Simulation summary

## Ga2Al2PAs3 [R3m]
DFT-PBE results
E_f: -0.4 eV/atom